Calculated properties

Calculations on polar orthorhombic (Pca21) Hf0.5Zr0.5O2 with Sr on 6.25% of the cation sites and compensating vacancies on 3.12% of the O sites (clamped to the polar phase's (111) plane at -2% biaxial strain, in its own lowest orientation, one quasi-random Hf15Zr15Sr2O62 cell) with r²SCAN+rVV10 yield an average effective coordination number of Sr of 6.5, a mean interatomic distance from Sr to its bonded neighbors of 2.449 Å, an average effective coordination number of Hf of 6.6, a mean interatomic distance from Hf to its bonded neighbors of 2.113 Å, an average effective coordination number of Zr of 6.4 and a mean interatomic distance from Zr to its bonded neighbors of 2.124 Å.